Computed values

V(C4O4)F·2H2O (P21/c) by HSE06 => calculated smallest direct band-gap energy Eg,dir 3.07 eV